Simulation summary

We ran DFT (r2SCAN) on an unsupported (0001) film with a thickness of 5.1 nm, made of titanium in P6_3/mmc, hexagonal (22-layer slab at 300 K, current in the [11-20] direction, from site projections within atomic spheres) (remark: magnetic here, unlike the bulk, perhaps spuriously; functionals differ widely on its moments) and found that its G_surf/G_total (ballistic, surface states having over 75% of their weight within 5 Å of the surface) is 3 %.
We ran HSE06 ΔSCF on r²SCAN geometries on the (C_{O} + Ga_{Al}) complex in alpha-aluminium oxide (charge +2, atom: Al with 5 O at 1.78 to 2.02 Å and 1 C at 2.05 Å, 2.0 Å from the defect) (remark: such values missed their lab check, which had only other elements) and found that its Al 2p core-electron binding energy shift (ΔCEBE) relative to the pristine lattice is 0.81 eV.
We ran r²SCAN+rVV10 on CF4 adsorbed on hydroxylated wurtzite ZnO(0001) with 5.6 bridging OH per nm² (undissociated, 0.92 molecules/nm²) (remark: the slab has an unscreened polarization field) and found that its sum of the net atomic Bader charges over the adsorbate is -0.04 e and its adsorption-induced change in vacuum level, ΔE_vac is 0.02 eV.
When an O vacancy near the interface of amorphous Al2O3 on bixbyite In2O3(001) (0.0 Å into the amorphous Al2O3 from interface 2, at a site bonded to 2 Al + 2 In, Fermi level at the VBM of bixbyite In2O3, against O2 molecules) is calculated with HISS (remark: one site in one model; includes a wider rearrangement of the stack; not converged with the cell's size; a lower structure may be missing; not checked against measurements), the ΔEf, charge state +2 is -1.63 eV.
We ran RPBE//r²SCAN+rVV10 on the etch step COF2(g) → COF (on 1 P) + F (on 1 In) (COF2 breaking its C-F bond) on clean (110) surface of InP (1.47 nm² supercell) (remark: not checked against measurements) and found that its reaction energy relative to the separated reactants is -0.49 eV.
We ran PBEsol (partly with r²SCAN force constants) + T-matrix and Boltzmann transport on Ge_{In} in indium gallium zinc oxide in R3m, rhombohedral (ordered model, q = +1, n_def = 1×10²⁰ cm⁻³, without phonon-carrier scattering) (remark: the same calculation in r2SCAN missed its lab check on dopants that give free carriers; the defect's scattering is probably a little low; the real, disordered material conducts heat much less well) and found that its mean phonon relaxation rate due to defect scattering at 3 THz is 21 ns⁻¹.
We ran HSE06 ΔSCF on r²SCAN+rVV10 geometries on a Zr atom (in C6H18N3Zr; bonded to 3 N, and to F and O of the surface) of reacted Zr(NMe2)4 (split into C6H18FN3Zr (with F from the slab, on O and Si) and C2H6N (on Si)) on F-terminated α-cristobalite SiO2(101) (4.9 F/nm²) (0.61 nm⁻² coverage) (remark: its lab check passed, but had no case like this; its calibration, in a metal, may not carry over; other products may be lower; less sure for a transition metal in a compound) and found that its binding energy Eb of the zirconium 3d5/2 level with respect to the vacuum level of the surface without adsorbates (calibrated to one measured line) is 187.55 eV.
We ran PBEsol on r²SCAN geometries on vacancy-mediated migration of La in niobium(IV) carbide in Fm-3m, cubic (on the Nb sublattice, in a pair with one Nb vacancy) (remark: not checked against measurements; the ideal crystal is unstable in this method; an upper bound; activation energies built on it missed their lab check) and found that its migration barrier in all three dimensions is 4.83 eV and its peak energy of the highest impurity–vacancy exchange step, measured from the most strongly bound impurity–vacancy pair is 4.00 eV.
We ran harmonic transition-state theory on rev-vdW-DF2 on the elementary step SiClI* → SiCl* + I* on the Si-terminated (210) surface of HfSi (cell with b < c < a) (remark: this method missed its lab check on barriers) and found that its log10 kf(200 °C) in s⁻¹ is 11.3, its log10 kf(300 °C) in s⁻¹ is 11.5, its log10 kf(400 °C) in s⁻¹ is 11.6 and its log10 of the reverse reaction rate per site in s⁻¹ at unit coverages and 300 °C is 10.6.
We ran HISS on the (As_{N} + B_{Ga}) complex in gallium(III) nitride (M_tot = 1 μ_B at q = +1, M_tot = 0 μ_B at q = 0) (remark: from an extrapolated curve; such barriers missed their lab check, and real ones can be far lower) and found that its Eb,p (classical, CC diagram, q = 0 before capture) is 0.02 eV.
We ran HSE06 on r²SCAN+rVV10 geometries on polar orthorhombic (Pca21) ZrO2 ((101) film at +2% biaxial strain, uniform polarization reversal with oxygen crossing the cation planes, through Pbcm) (remark: not checked against measurements) and found that its energy barrier for polarization reversal is 196.8 meV per formula unit.
We ran B3LYP-D4/C-PCM on the first intermediate in the aqueous cleavage of the Si-N bond of Si(NH2)(OH)2-N(SiH3)2 (a cluster model of silicon nitride) by two HF (3 further explicit waters, etchant at 1 mol/L, its parts already together, associative path; at this point: adduct) and found that its Si–N_LG distance (LG: leaving group) is 1.747 Å, its silicon–fluorine distance in the new bond is 1.708 Å and its entering group–reaction centre–leaving group bond angle is 93 °.